Calculated properties

a shorted capacitor of polar (Pca21) Hf0.5Zr0.5O2 (001) between Ti-ended TiN(111) electrodes, 8 cation planes thick, ordered alloy, rock-salt TiN strained to fit the film, abrupt single-domain model, polarization counted from cubic fluorite, with Zr in place of all the outermost cations at its top interface / LDA on r²SCAN+rVV10 geometries (remark: not checked against measurements; a band edge may be pinned at the Fermi level; electrons in the film probably pin an interface's barrier; such voltages were far off in lab checks, mostly with the wrong sign) / built-in bias from the top-minus-bottom electron barrier difference at zero electric displacement 0.08 V